formula & symmetry & system & functional & remark & result & experiment \\
\hline
WSeTe & P-6m2, no. 187 & - & PET-MAD-S 1.6+D3(BJ) (machine-learned potential) & - & atomic volume 23 Å³ per atom & - \\
Sr2ZrNbO6 & P4/mmm, no. 123 & - & GGA-PBE & - & atomic volume 14 Å³ per atom & - \\
Cu2AuSb & F-43m, no. 216 & - & r²SCAN & - & density of states within about 0.2 eV of the Fermi energy 0.407 states/eV per atom; mean Fermi velocity ⟨vF⟩ 5.475 10⁵ m/s & - \\
In6GaTe6Se & R3m, no. 160 & (0001) in-plane biaxial strain of +1% & PET-MAD-S 1.6 (machine-learned potential) & - & atomic volume 29 Å³ per atom & - \\
Be3La2P4 & P-6m2, no. 187 & - & PET-OMAD-S (machine-learned potential) & - & incompressibility 59 GPa & - \\
Hf2TiNbSi4 & Pmmm, no. 47 & - & GGA-PBE & - & ΔHf -0.4 eV/atom & - \\
Ni3Bi4O6F6 & I-43m, no. 217 & - & r²SCAN & - & calculated gap between occupied and unoccupied bands at the sampled k-points (may overestimate the band gap, reported as 0 below 0.1 eV) 1.94 eV & - \\
ordered Hf1.5Zr0.5CN & I4/mmm, no. 139 & (001) in-plane biaxial strain of -0.75% & r²SCAN & - & unit-cell parameter a 4.559 angstrom; unit-cell parameter c 9.205 angstrom; density 11.78 g cm⁻³; average nearest-neighbor distance ⟨dNN⟩ 2.278 angstrom; shortest C–neighbor distance in the first coordination shell 2.277 angstrom; longest center-to-vertex distance in the C coordination polyhedron 2.326 angstrom & - \\
ReSSe & - & isolated sheet & r2SCAN+rVV10 & doubtful & E_vac − EF 4.4 eV & - \\
ScTiN2 & P4mm, no. 99 & - & GGA-PBE & - & atomic volume 10 Å³ per atom & - \\
half-Heusler TiFeTe & - & - & r²SCAN & - & mh* (harmonic average over directions) 1.154 mₑ; G_VRH 83.60 GPa; Hill-averaged Young's modulus 213.1 GPa; elastic stiffness constant C11 300.9 GPa; elastic stiffness constant C12 85.80 GPa & - \\
GaBNP & P-6m2 & at 1 GPa & PBE+D3(BJ) & - & atomic volume 15 Å³ per atom & - \\
SnPI & Cm, no. 8 & [010]–[001] shear strain: +3.38% & GGA-PBEsol & - & calculated minimum direct energy gap 0.519 eV & - \\
columbite titanium dioxide & - & under uniaxial strain of -0.8% in the [001] direction & GFN1-xTB (tight binding) & - & mh* (harmonic average over directions) 1.080 mₑ; E_strain 0.396 meV atom⁻¹; uniaxial stress (+ tensile, − compressive) -1.748 GPa & unstrained TiO2 (anatase, I41/amd): hole mass 0.8 m_e \\
NdPd2Si2 & I4/mmm, no. 139 & (001) in-plane biaxial strain of +0.8% & GGA-PBEsol & - & out-of-plane strain ε⊥ for the (001) orientation -0.834 % & - \\
HfIr2 & Fd-3m & - & r²SCAN & - & ΔHf -0.7 eV/atom & - \\